compound  space group  case  theory  calculated smallest valence-to-conduction band gap at the same k-point [eV]  measured
tin chloride (SnCl2)  C2/m, no. 12  -  r2SCAN+rVV10  2.646  SnCl2 (Pnma): band gap 3.9 eV
Ag2 B1 Ga1 S1 Se3  P1, no. 1  +2% isotropic strain within the (001) plane  r2SCAN+D3(BJ)-ATM  1.647  -